CaHf<sub>5</sub>TiTaCo<sub>7</sub>Sb<sub>8</sub> in #160
functional: DFT (r2SCAN)
G: 74 GPa
elastic modulus: 184 GPa

Zr<sub>8</sub>N<sub>7</sub> in #123
functional: isotropic Eliashberg theory in r²SCAN
isotropic Eliashberg T<sub>c</sub>: 5.9 K

Ge<sub>3</sub>O<sub>3</sub>N<sub>2</sub> in #36, wavelength: 248, thickness: 2000, diameter: 50, bias: 3, gap: HSE06, bands: hse06
functional: AMSET (on HSE06's bands)
μ<sub>e</sub> in the photodiode: 83.2 cm²/Vs
photodiode hole mobility μ<sub>h</sub>: 5.8 cm²/Vs

ZrNb<sub>2</sub>Be<sub>2</sub>Ge<sub>2</sub> in #71, spin-orbit: if heavy
functional: DFT (r2SCAN)
line resistivity at 8 nm linewidth and 300 K (square cross-section, r2SCAN with any spin-orbit coupling correction): 58.2 μΩ-cm

BaZr<sub>2</sub>N<sub>3</sub> in #164
functional: DFT (r2SCAN)
⟨ε<sub>2</sub>^inter⟩ (λ = 800–2500 nm): 9.5
⟨σ<sub>abs</sub>⟩/V over the 700–1350 nm band for a small sphere in H₂O: 24.4 μm² per μm³
⟨σ<sub>abs</sub>⟩/V over the 400–700 nm band for a small sphere in H₂O: 7.8 μm² per μm³

BeAl<sub>2</sub>SiAs<sub>4</sub> in #82
functional: DFT (r2SCAN)
atomic volume: 20.8 Å3/atom

BaYTiN<sub>3</sub> in #15
functional: HSEsol
calculated energy band gap: 2.28 eV

VTc6Ge in P4/mmm, no spin
functional: DFT (r2SCAN)
mass density: 10.48 g cm⁻³
cohesive energy of the solid: 5.80 eV atom⁻¹
DOS(E<sub>F</sub>): 0.772 per eV per atom

CoMn3N4 in Pm-3m
functional: DFT (r2SCAN)
largest atomic magnetic moment: 3.17 μB
volume magnetization μ<sub>0M</sub>: 0.45 T
unsigned degree of spin polarisation at E<sub>F</sub>: 5 %
energy gain of the FM state over the most stable alternative spin configuration: -85 meV per magnetic atom

SrHgB<sub>2</sub>O<sub>5</sub> in #2, gap: HSE06, wavelength: 589, thickness: 500
functional: an independent-particle absorption spectrum (r²SCAN, shifted to HSE06's gap)
calculated blueshift of the optical absorption onset from the electronic band gap: 0.75 eV
n at 589 nm: 1.77
birefringence Δn at 589 nm: 0.207

Ag3Cu5O4 in C2/m, temperature: 600, bands: hse06, carriers: electrons, doping: 19
functional: AMSET without the carriers' screening of phonons (r²SCAN's bands fitted to HSE06's, with spin-orbit coupling)
n-type Seebeck coefficient S (10¹⁹ cm⁻³, 600 K, AMSET): -426 uV/K
n-type PF_max at 600 K calculated with AMSET: 7.3 μW/(cm K²)
peak n-type thermoelectric power factor S²σ at 600 K along the most favorable axis, from AMSET: 9.9 μW/(cm K²)
best-to-worst-axis S²σ ratio at 600 K from AMSET, at the electron concentration that maximizes the best-axis S²σ: 2.3
peak dimensionless figure of merit for electron carriers at 600 K with an assumed phonon thermal conductivity κ<sub>ph</sub>: 0.36

Ag<sub>2</sub>In<sub>2</sub>TiS<sub>4</sub> in #132
functional: r²SCAN+rVV10
atomic volume: 24.8 Å3/atom

ZrTi2Nb2In in P4mm
functional: DFT (r2SCAN)
E<sub>f</sub>: -0.07 eV atom⁻¹

NaP<sub>3</sub> in #20
functional: DFT (r2SCAN)
atomic volume: 24.2 Å3/atom

ScTiOs2 in Fm-3m
functional: DFT (PBEsol)
bulk modulus K: 224 GPa

ZrNbBi<sub>2</sub> in #99
functional: r²SCAN+D4
mass density: 9.46 g cm⁻³
energy above the convex hull of competing phases: 68 meV/atom
DOS(E<sub>F</sub>): 0.41 per eV per atom

Hf<sub>4</sub>Ru<sub>7</sub>As<sub>6</sub> in #11
functional: DFT (r2SCAN)
mass density: 11.07 g cm⁻³
energy above the convex hull of competing phases: 90 meV/atom
cohesive energy of the solid: 5.72 eV atom⁻¹
DOS(E<sub>F</sub>): 0.20 per eV per atom

AuInSiTe<sub>4</sub> in #82
functional: DFT (r2SCAN)
E<sub>f</sub>: -0.21 eV atom⁻¹

Y<sub>2</sub>CoIrH<sub>12</sub> in #166
functional: DFT (r2SCAN)
E<sub>f</sub>: -0.46 eV atom⁻¹

KCo<sub>4</sub>Te<sub>4</sub> in #38, (11-2) surface plane
functional: DFT (r2SCAN)
surface energy: 0.26 J/m2

bismuth nickelate in #146, temperature: 300
functional: Boltzmann equation in PET-OMat, on a structure that the potential relaxed and DFT didn't
orientationally averaged κ<sub>ph</sub> at T = 300 K from the BTE with MLIP force constants: 4.28 W/(m·K)
lattice thermal conductivity (LTC) along the highest-LTC direction, MLFF-based BTE, 300 K: 4.51 W/(m·K)
lowest directional lattice thermal conductivity at 300 K from the Boltzmann transport equation with a machine-learning interatomic potential: 3.81 W/(m·K)
κ<sub>ph</sub> anisotropy ratio (max/min, 300 K, MLFF + BTE): 1.18
direction-averaged LTC in the isotopically pure limit at 300 K (MLP-based phonon BTE): 4.28 W/(m·K)
mean frequency-normalised phonon linewidth at 300 K from MLIP-based Boltzmann transport: 2.88 %

TiOSe in #87, (310) surface plane
functional: r²SCAN+rVV10
surface energy: 0.51 J/m2

Be3P2 in Ibam
functional: DFT (r2SCAN)
energy above the convex hull of competing phases: 21 meV/atom

SmHgW2O8 in P-1
functional: hybrid DFT (HSE06)
remark: 4f levels left out
calculated smallest direct band-gap energy E<sub>g</sub>,dir: 4.03 eV
calculated E<sub>gap</sub> with SO coupling: 3.73 eV